Calculated properties

* CH3Br adsorbed on Si-terminated ZrSi2(021) (axes c < a < b): rev-vdW-DF2 (remark: this method missed its lab check on binding energies) harmonic free energy of adsorption at 10 Pa (200 °C) 0.53 eV, harmonic free energy of adsorption at 10 Pa (300 °C) 0.76 eV, harmonic free energy of adsorption at 10 Pa (400 °C) 0.97 eV
* AlCl3/Rh(100) adsorption system: rev-vdW-DF2 (remark: this method missed its lab check on binding energies) harmonic free energy of adsorption at 10 Pa (200 °C) -1.16 eV, harmonic free energy of adsorption at 10 Pa (300 °C) -0.92 eV, harmonic free energy of adsorption at 10 Pa (400 °C) -0.67 eV
* Ni(acac)2 adsorbed on Ni/Si-terminated NiSi(010) (axes b < a < c), acac: acetylacetonate: rev-vdW-DF2 (remark: this method missed its lab check on binding energies) harmonic free energy of adsorption at 10 Pa (200 °C) -2.30 eV, harmonic free energy of adsorption at 10 Pa (300 °C) -1.99 eV, harmonic free energy of adsorption at 10 Pa (400 °C) -1.68 eV
* Al(CH3CH(CH2)CH3)2(N(CH3)2) adsorbed on Al-terminated D023-ZrAl3(110): rev-vdW-DF2 (remark: this method missed its lab check on binding energies; some starts fell apart, so it may be short-lived) harmonic free energy of adsorption at 10 Pa (200 °C) -0.50 eV, harmonic free energy of adsorption at 10 Pa (300 °C) -0.19 eV, harmonic free energy of adsorption at 10 Pa (400 °C) 0.12 eV
* CHCF adsorbed on Ir(100): r²SCAN+rVV10//rev-vdW-DF2 (remark: the same calculation in rev-vdW-DF2 missed its lab check on binding energies) harmonic free energy of adsorption at 10 Pa (200 °C) -3.50 eV, harmonic free energy of adsorption at 10 Pa (300 °C) -3.23 eV, harmonic free energy of adsorption at 10 Pa (400 °C) -2.96 eV
* CH2CNH adsorbed on the Co/Si termination of CoSi2(110): optB88-vdW//rev-vdW-DF2 (remark: the same calculation in rev-vdW-DF2 missed its lab check on binding energies) harmonic free energy of adsorption at 10 Pa (200 °C) -0.98 eV, harmonic free energy of adsorption at 10 Pa (300 °C) -0.70 eV, harmonic free energy of adsorption at 10 Pa (400 °C) -0.41 eV
* AlCpI2 adsorbed on Al-terminated NiAl(100): optB88-vdW//rev-vdW-DF2 (remark: the same calculation in rev-vdW-DF2 missed its lab check on binding energies; an adsorbate's ring lies on the surface, and has nearly left its metal) harmonic free energy of adsorption at 10 Pa (200 °C) -2.16 eV, harmonic free energy of adsorption at 10 Pa (300 °C) -1.84 eV, harmonic free energy of adsorption at 10 Pa (400 °C) -1.52 eV
* Mo(C6H6)2 adsorbed on Mo/Si-terminated tetragonal MoSi2(110): r²SCAN+rVV10//rev-vdW-DF2 (remark: the same calculation in rev-vdW-DF2 missed its lab check on binding energies) harmonic free energy of adsorption at 10 Pa (200 °C) 0.27 eV, harmonic free energy of adsorption at 10 Pa (300 °C) 0.52 eV, harmonic free energy of adsorption at 10 Pa (400 °C) 0.76 eV
* CH3OH adsorbed on Si-terminated HfSi(210) (axes b < c < a): optB88-vdW//rev-vdW-DF2 (remark: the same calculation in rev-vdW-DF2 missed its lab check on binding energies) harmonic free energy of adsorption at 10 Pa (200 °C) 0.00 eV, harmonic free energy of adsorption at 10 Pa (300 °C) 0.23 eV, harmonic free energy of adsorption at 10 Pa (400 °C) 0.46 eV
* AlH(CH3)Cl adsorbed on the Al/Ru termination of RuAl(110): optB88-vdW//rev-vdW-DF2 (remark: the same calculation in rev-vdW-DF2 missed its lab check on binding energies) harmonic free energy of adsorption at 10 Pa (200 °C) -1.52 eV, harmonic free energy of adsorption at 10 Pa (300 °C) -1.26 eV, harmonic free energy of adsorption at 10 Pa (400 °C) -1.00 eV
* Al(CH3CH(CH2)CH3)2Cp adsorbed on Al/Cu-terminated θ-CuAl2(101): rev-vdW-DF2 (remark: this method missed its lab check on binding energies) harmonic free energy of adsorption at 10 Pa (200 °C) 0.03 eV, harmonic free energy of adsorption at 10 Pa (300 °C) 0.34 eV, harmonic free energy of adsorption at 10 Pa (400 °C) 0.63 eV
* PtF6/Pt(111) adsorption system: r²SCAN+rVV10//rev-vdW-DF2 (remark: the same calculation in rev-vdW-DF2 missed its lab check on binding energies) harmonic free energy of adsorption at 10 Pa (200 °C) -2.70 eV, harmonic free energy of adsorption at 10 Pa (300 °C) -2.44 eV, harmonic free energy of adsorption at 10 Pa (400 °C) -2.18 eV
* CH3OH adsorbed on Al/Cu-terminated η2-CuAl(001) (axes b < c < a): rev-vdW-DF2 (remark: this method missed its lab check on binding energies) harmonic free energy of adsorption at 10 Pa (200 °C) 0.21 eV, harmonic free energy of adsorption at 10 Pa (300 °C) 0.44 eV, harmonic free energy of adsorption at 10 Pa (400 °C) 0.67 eV
* Zn(C2H5)2/W(110) adsorption system: r²SCAN+rVV10//rev-vdW-DF2 (remark: the same calculation in rev-vdW-DF2 missed its lab check on binding energies; some starts fell apart, so it may be short-lived) harmonic free energy of adsorption at 10 Pa (200 °C) -0.96 eV, harmonic free energy of adsorption at 10 Pa (300 °C) -0.69 eV, harmonic free energy of adsorption at 10 Pa (400 °C) -0.43 eV
* CH3CHCHC(CH3)O adsorbed on Al-terminated Ni2Al3(10-11): rev-vdW-DF2 (remark: this method missed its lab check on binding energies) harmonic free energy of adsorption at 10 Pa (200 °C) -1.72 eV, harmonic free energy of adsorption at 10 Pa (300 °C) -1.41 eV, harmonic free energy of adsorption at 10 Pa (400 °C) -1.12 eV
* c-[CH2CH2CH2CH2CH2] adsorbed on Mo5Si3(110) with Si termination: optB88-vdW//rev-vdW-DF2 (remark: the same calculation in rev-vdW-DF2 missed its lab check on binding energies) harmonic free energy of adsorption at 10 Pa (200 °C) 0.59 eV, harmonic free energy of adsorption at 10 Pa (300 °C) 0.82 eV, harmonic free energy of adsorption at 10 Pa (400 °C) 1.04 eV